WFeNi6 [P4/mmm] (at 10 GPa) was studied in GGA-PBEsol, where its volume equals 10.7 Å³/atom.

BiCa2CsO5 [Immm] was studied in DD-PBE0, where its theoretical band gap equals 3.63 eV.

Within GGA-PBEsol, Cs2NaNbOBr5 [I4mm] is found to have an energy of formation of -1.72 eV/atom.

Within HSE, SnPt4U [F-43m] is found to have a net moment of 0.38 μB/atom.

Pd2Co [Cmcm] was studied in MACE-MPA-0 (machine-learned potential), where its lowest optical phonon at the zone centre (negative if imaginary) equals 110.1 cm⁻¹.

Within r²SCAN, RhTl2Cl2Br4 [C2/m] is found to have a theoretical band gap of 0.00 eV.

NO2 [P-1] was studied in HSE06+D3, where its theoretical smallest direct gap equals 4.327 eV.

Nb2Mg3O8 [C2/m] was studied in MACE-MPA-0+D3(BJ) (machine-learned potential), where its shear modulus (Hill average) equals 52.91 GPa, its Young's modulus (Hill average) equals 136.7 GPa, its Poisson's ratio (Hill average) equals 0.291, its longitudinal speed of sound in a polycrystal equals 6.619 km/s, its transverse speed of sound in a polycrystal equals 3.591 km/s and its elastic Debye temperature equals 520.5 K.